| crystal | space group | case | method | remark | result |
|---|---|---|---|---|---|
| reaction Ni(tmeda)Cl2(g) + 8/3 SiH3CH3(g) → NiSi2(s) + tmeda(g) + 2/3 SiHCl3(g) + 4/3 C2H4(g) + 5 H2(g) | - | tmeda: tetramethylethylenediamine | rev-vdW-DF2 | this method missed its lab check, putting depositions too far uphill | reaction energy from total electronic energies 0.09 eV; free energy change of the reaction at 200 °C, 1 bar of each gas -2.85 eV; free energy change of the reaction at 300 °C, 1 bar of each gas -3.36 eV; free energy change of the reaction at 400 °C, 1 bar of each gas -3.87 eV |
| amorphous In-Zn mixed oxide with a molar In-to-Zn ratio of 5:1 | - | In atom (bonded to 6 O at 2.12 to 2.37 Å) (the lower in coupling of 2 such), defect-free, melt-quenched sample 4 | LAK on r²SCAN geometries | such values missed their lab check, which had only other elements; a learned potential made the glass | ¹¹⁵In C_Q -181 MHz |
| HfO2 | Pca21 | Ti on Hf's site next to interstitial O, charge -1, spin 1/2, about C1 symmetry, nucleus: Ti with 7 O at 1.86 to 2.44 Å, part of the defect, 2.96 Å from the atom with the most spin | r²SCAN on HSE06 geometries | transition-metal guests' couplings missed their lab check; this charge is never the stable one; the electron may be partly the host's own; in a test radical the isotropic part was over 25% off the all-electron value | isotropic HFCC of titanium-47 2.86 MHz; ⁴⁷Ti anisotropic hyperfine coupling b (A∥ = a + 2b) 0.18 MHz |
| substrate-free ZrO2 film with a thickness of 6 cation layers, cut parallel to the (001) plane of the polar Pca21 crystal | - | polar axis along c, 1×2 supercell (53 Å²) with 2 OH⁻ adsorbed on the positive surface and 2 H⁺ on the negative, 1 Sn substituting for Zr in the negative surface's outermost cation layer | PBEsol on r²SCAN+rVV10 geometries | not checked against measurements | solution energy (taking up rutile SnO2 and giving off monoclinic ZrO2) 0.127 eV per Sn |
| In-Ga-Zn oxide (amorphous, 2:1:1 metal atomic ratio) | - | Ga atom (bonded to 4 O; 3.69 Å from the defect) at an O vacancy with one H 2.3 Å away (charge -1; as H on metal; the missing O was bonded to 1 In, 1 Ga and 1 Zn; the metals nearest to the vacant site are Ga at 1.6 Å, In at 1.8 Å, Zn at 2.6 Å, Zn at 2.9 Å and Ga at 3.4 Å) | r2SCAN meta-GGA | such values missed their lab check; a learned potential made the glass; metals trap two of the electrons, and in HSE06 such forms are almost never as stable as charge +1 | ⁷¹Ga quadrupole coupling constant (C_Q) 23.0 MHz; EFG asymmetry parameter η 0.69 |
| Ta substituting for Ni at the Σ3 (112)[1-10] symmetric tilt grain boundary in CsCl-type NiAl | - | 1.24 solute atoms per nm² | r2SCAN meta-GGA | not checked against measurements | most-stable-site segregation energy, bulk NiAl same-site reference, negative when bound -0.85 eV |
| an O vacancy with added H near the interface of orthorhombic Hf0.5Zr0.5O2(100) on amorphous SiO2 | - | 3.0 Å into the orthorhombic Hf0.5Zr0.5O2 from interface 1 | r2SCAN meta-GGA | one site in one model; a nearby site is lower; a lower state of another sort isn't counted; not checked against measurements | binding energy (positive if bound) relative to interstitial H 6.2 Å into the orthorhombic Hf0.5Zr0.5O2 (Fermi level at mid-gap of orthorhombic Hf0.5Zr0.5O2) 0.57 eV |
| ZrHCl3 + BH3 → ZrH2Cl2 + BH2Cl (gas-phase ligand exchange) | - | - | PBE0-D3(BJ)//ωB97X-D3(BJ) | not checked against measurements | ΔrH(298 K) 110.4 kJ/mol |
| B1 PbSe | - | niobium at the lead position | HSE06 hybrid DFT | a charge may not be stable; this method missed its lab check on levels | 0–0 transition energy for electron capture starting from charge state +3 0.38 eV; lattice relaxation energy for electron capture by the +3 charge state 0.25 eV; mean phonon energy Eph for capture of an electron by the +3 charge state 19 meV; S (Huang–Rhys, lower bound) for e⁻ capture at q = +3 12.7; classical barrier for nonradiative electron capture in the +3 charge state 0.02 eV |
| β-Si3N4 | P63/m | interstitial Ta, net spin 2 μB at charge +1 and 1 μB at charge 0 | HISS | - | ΔQ in the one-dimensional configuration coordinate diagram (+1/0) 1.02 amu^½ Å; ΔR_max between charge states +1 and 0 0.07 Å |
| an O vacancy near the interface of amorphous Al2O3 on bixbyite In2O3(001) | - | 0.0 Å into the amorphous Al2O3 from interface 2, at a site bonded to 2 Al + 2 In | TASK | one site in one model; the defect moves or rebonds away from this site; includes a wider rearrangement of the stack; not converged with the cell's size; a lower structure may be missing; the same calculation in HSE06 missed its lab check | (+2/0) charge-transition level measured from the valence-band top of bixbyite In2O3 2.04 eV |
| heterobilayer of ZrSSe atop ZrSe2 obtained from AbC CaB stacking by shifting the upper layer 7/12 of the cell's long diagonal, Se-Zr-S from the bottom | - | heterostructure strained to a common lattice, labels start at the bottom plane, capital letters mark anions, AbC AbC stacking sits at 1/3 | r²SCAN+rVV10 | not checked against measurements | relative stacking energy (AbC AbC taken as zero) 30.38 meV per unit cell; interlayer spacing d (between the facing atomic planes) 3.269 Å; potential step (top vacuum minus bottom vacuum) 82.6 mV |
| diamond (C) | - | complex formed by a substitutional beryllium impurity and a substitutional oxygen impurity, total magnetic moment 0 μB for q = 0 and 1 μB for q = -1 | HSE06 hybrid DFT | such values missed their lab check | 0 K emission peak width (FWHM) for capture of a VBM hole by the -1 charge state 0.33 eV |
| a free-standing (100) film of 6 cation layers cut from β (C2/m) Ga2O3 | - | indexed on a 12.2 × 3.0 × 5.8 Å cell, 2×1 cell, bare, doped with 2 Zn for Ga and 1 O vacancy per 35 Å² cell, dopants in the middle layers | LDA on r²SCAN+rVV10 geometries | not checked against measurements | solution energy (taking up wurtzite ZnO and giving off β-Ga2O3) 0.841 eV per Zn; doping-induced change in vacuum-level offset (absolute value) 0.11 eV |
| the reaction AlCl3* → AlCl2* + Cl* on Ni(111) | - | - | rev-vdW-DF2 | it probably has a faster way to split; DFT didn't follow the whole path | r(Al···Cl) of the scissile bond in the transition structure 2.34 Å; imaginary frequency of the transition state (magnitude, rigid slab) 11 cm-1; net adsorbate charge at the transition state from Bader analysis 0.09 e; ZPE difference between transition state and initial state -0.01 eV |
| amorphous In-Ga oxide (In:Ga = 1:5) | - | O atom (bonded to 1 In and 2 Ga; 3.13 Å from the defect) at interstitial H (charge +1; as a hydroxyl; nearest metals Ga at 2.4 Å, Ga at 2.5 Å, Ga at 2.6 Å, Ga at 2.8 Å and Ga at 3.1 Å) | HSE06 on r²SCAN geometries | such values missed their lab check; a learned potential made the glass; includes a lasting rearrangement of the glass | ¹⁷O quadrupole coupling C_Q (eQV_zz/h) 6.77 MHz |
| hexagonal GaN | - | complex formed by magnesium at the gallium position and manganese at the gallium position, charge -1, spin 2, about Cs symmetry, nucleus: Ga with 4 N at 1.93 to 1.95 Å, 3.18 Å from the atom with the most spin, mean of 2 alike | r²SCAN on HSE06 geometries | the isotropic part lacks core polarization; in a test radical the isotropic part was over 25% off the all-electron value | A_iso(⁶⁹Ga) 17.1 MHz; anisotropic part (A∥ − a_iso)/2 of the ⁶⁹Ga hyperfine interaction 0.87 MHz |
| Ruddlesden-Popper Sr4Hf3O10 | - | (001) film at +2% biaxial strain, space group P21/c, the ideal Ruddlesden-Popper cell's axes a ≤ b | PBEsol on r²SCAN+rVV10 geometries | this method missed its lab check; the Ruddlesden-Popper cell can't hold tilts that may lower it | clamped-ion permittivity ε∞,a 4.27; ε∞ along b 4.27; ε∞ along c 4.24 |
| rhombohedral LaAlO3 | R-3c, rhombohedral | complex formed by silicon at the aluminum position and a vacancy on the aluminum sublattice, charge -2, atom: O with 1 Al at 1.81 Å and 4 La at 2.40 to 2.71 Å, 2.0 Å from the defect | r²SCAN ΔSCF | such values missed their lab check | ΔBE(O 1s) vs. defect-free bulk -1.07 eV; initial-state O 1s binding-energy shift with respect to the pristine crystal -0.90 eV; core-hole screening component of the oxygen 1s XPS chemical shift vs. the defect-free crystal -0.17 eV |
| orthorhombic Si2CN4 | Aea2, orthorhombic | ruthenium at the carbon position | DD-RSH-CAM | a further charge may be stable; the carriers may be the host's own; a charge may not be stable | highest thermodynamically stable charge state 2 e; minimum stable charge state -4 e |
| gas-phase abstraction pathway from SiH3N(CH3)2 + O to SiH3N(CH2)(CH3) + OH | - | - | PW6B95-D3(BJ)//ωB97X-D3(BJ) | the same calculation in ωB97M-V missed its lab check on activation energies | 298 K activation enthalpy for the triplet channel measured from the separated-reactant asymptote -21.2 kJ/mol |
| In-Ga-Zn oxide (amorphous, 1:3:6 metal atomic ratio) | - | O atom (bonded to 1 Ga and 2 Zn; 2.62 Å from the defect) at an O vacancy with one H 4.2 Å away (charge -1; as H on metal; the missing O was bonded to 1 Ga and 3 Zn; the metals nearest to the vacant site are Zn at 1.4 Å, Zn at 1.4 Å, Zn at 1.6 Å, Zn at 3.4 Å and Zn at 3.4 Å) | LAK on r²SCAN geometries | such values missed their lab check; a learned potential made the glass; metals trap two of the electrons, and in HSE06 such forms are almost never as stable as charge +1 | ¹⁷O quadrupole coupling C_Q (eQV_zz/h) 4.48 MHz |
| amorphous In-Zn mixed oxide with a molar In-to-Zn ratio of 1:2 | - | O atom (neighbours Zn at 2.00 Å (which has 4 O), In at 2.12 Å (5 O), In at 2.17 Å (5 O), In at 2.42 Å (6 O); 2.68 Å from the defect) at an O vacancy (charge +2; the missing O was bonded to 2 In and 2 Zn; nearest metals Zn at 2.2 Å, Zn at 2.7 Å, In at 2.8 Å, In at 3.0 Å and Zn at 3.1 Å), broadening of 1 eV, energy axis shifted so the ZnO peak matches experiment | r²SCAN with half a core hole | such values missed their lab check; a learned potential made the glass | E_onset (O K-edge, σ = 0.25 Mb) 530.89 eV; O K-edge XAS centroid (528–548 eV) 538.49 eV; position of the 1st of 3 absorption peaks at the O K edge 532.6 eV; hν at the 2nd of 3 O K-edge absorption maxima 535.3 eV; O K-edge photoabsorption peak location (no. 3 of 3) 540.3 eV |
| cubic CoSi2 | Fm-3m, cubic | (111) cleavage with B occupying interstitial sites on the fracture plane, fluorite-type structure, 2.05 B per nm² (1 per 4 primitive surface cells), charge-neutral cell, cleaved between atomic planes 1.53 Å apart, Si-terminated on both sides | r2SCAN meta-GGA | - | cleavage stress σ at an opening of 0.25 Å (unrelaxed) 24.0 GPa; cleavage stress σ at an opening of 0.45 Å (unrelaxed) 27.5 GPa; cleavage stress σ at an opening of 0.65 Å (unrelaxed) 25.3 GPa; cleavage stress σ at an opening of 0.9 Å (unrelaxed) 19.8 GPa; cleavage stress σ at an opening of 1.4 Å (unrelaxed) 8.07 GPa; cleavage stress σ at an opening of 2.2 Å (unrelaxed) 2.35 GPa |
| wurtzite AlN | P63mc, hexagonal | antimony at the nitrogen position, charge +2, spin 1, about Cs symmetry, nucleus: Sb with 4 Al at 2.44 to 2.56 Å, part of the defect and with the most spin | DD-PBE0 on HSE06 geometries | the isotropic part lacks core polarization | ¹²¹Sb Fermi contact hyperfine constant 54.6 MHz; axial hyperfine parameter b of ¹²¹Sb (A∥ = A_iso + 2b) -232 MHz |
| 2×2 adatom structure of clean Ge(111) | - | reaction PH2C(CH3)3(g) → PH2* + C(CH3)3* (dissociative adsorption; PH2 goes to the Ge rest atom and C(CH3)3 to the Ge adatom) at an adatom and the nearest rest atom (bare Ge and bare Ge), 1.66 nm² surface cell | RPBE//r²SCAN+rVV10 | r2SCAN+rVV10 missed its lab check on barriers | activation barrier from the adsorbed state 1.27 eV; ΔETS with reactants at infinite separation as reference 1.46 eV; overall energy barrier (largest rise from any state to a later one) 1.46 eV |
| bixbyite In2O3 | Ia-3, cubic | sodium at an interstitial site, defect charge of +1 | HSE06 hybrid DFT | - | d(Na–O) for the 3 closest O atoms 2.26 Å; radial force constant kr between Na and each of its 3 nearest O neighbours 1.9 eV/Å²; distance from Na to each of its 4th through 6th closest O neighbors 2.31 Å; k_stretch(Na–O) for the 4th–6th nearest O 1.3 eV/Å²; d(Na–In) for the 4 closest In atoms 2.58 Å; radial force constant kr between Na and each of its 4 nearest In neighbours 4.6 eV/Å² |
| O on N's site with added H near the interface of pseudomorphic Al0.25Ga0.75N on GaN(0001) | - | 3.4 Å into the Al0.25Ga0.75N from interface 1, the Ga face, (0001), of GaN against Al0.25Ga0.75N | HSE06 hybrid DFT | one site in one model; not checked against measurements | binding energy of H relative to a free H atom (positive if bound), charge state +1 before and after binding -0.60 eV; energy gain on capture of a neutral H atom from vacuum (Fermi level at the GaN conduction-band minimum, positive if exothermic) 1.10 eV |
| amorphous SiO2 with 4.1 F per nm² | - | ligand transfer F* + Al(C2H5)3 → C2H5* + AlF(C2H5)2, which hands C2H5 to a top Si atom (originally bonded to 3 O and 1 F), 1.45 nm² cell | ωB97M-V//r²SCAN+rVV10 with a CCSD(T) cluster correction | r2SCAN+rVV10 missed its lab check on barriers; a higher saddle may lie on the way; one patch of a glass that a learned potential made; the surface is metastable, as it has a lower form | intrinsic activation energy (relative to the adsorbed reactant) 1.08 eV; saddle-point energy relative to the separated reactants 0.33 eV; transition-state energy relative to the adsorbed products 1.50 eV |
| a regular Si-Si bond with added F near the interface of SiO2 on Si0.75Ge0.25(001) strained to Si | - | 1.5 Å into the Si0.75Ge0.25 from interface 1 | TASK | one site in one model; the passivant doesn't stay bonded at the defect; the defect moves or rebonds away from this site; its depth differs with its charge; the same calculation in HSE06 missed its lab check | 0/-1 trap level above the Si0.75Ge0.25 valence band edge 0.49 eV |
| amorphous Ta2O5 | - | reaction Ta-O + CH3OH → Ta-OCH3 + H-O of one molecule with one Ta-O bond, lowest found in a search over such bonds | r²SCAN+rVV10 | this method missed its lab check on reaction energies; a learned potential made the glass; the search is unsure in glasses with a metal; the attacked bond doesn't fully break | reaction energy relative to the gas-phase molecule and the pristine glass (negative = exothermic) -0.78 eV |
| aqueous [Ge(C7H4O3)(OH)4]²⁻ ion | - | octahedral, singlet, ligand bound by 1 carboxyl O and 1 phenolic O; ligand, in any protonation state: salicylate | B3LYP-D4/C-PCM with no outer waters | - | max. harmonic vib. freq. 3811 cm-1 |